InAl₂BN₄ (space group P3m1, No. 156)
functional: PBEsol
calculated band gap: 1.16 eV

B2 CoAl (space group Pm-3m)
functional: LDA
density of states within about 0.2 eV of the Fermi level: 0.394 states/eV per atom
mean Fermi velocity: 3.389 10⁵ m/s
shear modulus (Hill average): 126.3 GPa
Young's modulus (Hill average): 315.0 GPa
elastic constant C11: 323.9 GPa
elastic constant C12: 149.2 GPa
lab value: Young's modulus = 294 GPa (B2)